First-principles data

We ran r²SCAN+rVV10 on the etch step CH3F(g) → CH3 (on 1 Ge) + F (on 1 Si) (CH3F breaking its C-F bond) on Si0.5Ge0.5(100)-p(2×2) buckled-dimer surface, no adsorbates (computational cell spanning 1.22 nm² in the surface plane) (remark: one random arrangement of the alloy) and found that its scissile F–C bond length in the transition structure is 1.72 Å and its ν_imag(TS) (lower bound) is 447 cm-1.